{"compound": "Nb4MoSi3", "space_group": "C2/c", "system": "Cr(Mo), 1 in 4", "method": "r²SCAN+rVV10", "DOS near E_F (about ±0.4 eV) [states/eV per atom]": 0.565}
{"compound": "Co3SiGe2", "space_group": "P-3m1", "method": "MS2", "DOS near E_F (about ±0.4 eV) [states/eV per atom]": 0.247, "degree of spin polarisation around E_F [%]": 18.35, "largest local magnetic moment (spin contribution) [Bohr magnetons]": 0.939}
{"compound": "BaAg2Ge2", "space_group": "I4/mmm", "method": "r2SCAN meta-GGA", "DOS near E_F (about ±0.4 eV) [states/eV per atom]": 0.353}
{"compound": "RuIrCo", "space_group": "I4mm", "method": "r2SCAN meta-GGA", "DOS near E_F (about ±0.4 eV) [states/eV per atom]": 1.088, "degree of spin polarisation around E_F [%]": -14.89, "largest local magnetic moment (spin contribution) [Bohr magnetons]": 1.779}
{"compound": "TaNbCN", "space_group": "P3m1", "system": "V(Ta)^{0} (next to 3 C and 3 N), 48-atom cell", "method": "rev-vdW-DF2", "DOS near E_F (about ±0.4 eV) [states/eV per atom]": 0.363}
{"compound": "V2AlC MAX phase", "system": "Ag(Al), 1 in 8", "method": "HSE06 hybrid DFT", "DOS near E_F (about ±0.4 eV) [states/eV per atom]": 0.441}
{"compound": "La3YTe4O4", "space_group": "C2", "method": "GGA-PBEsol", "DOS near E_F (about ±0.4 eV) [states/eV per atom]": 0.223, "ΔH_mix relative to LaTeO (Cmce) and YTeO (Cmce) [meV per atom]": 5.493}
{"compound": "YRh2NiSi2", "space_group": "Imma", "method": "HSE06 hybrid DFT", "DOS near E_F (about ±0.4 eV) [states/eV per atom]": 0.270}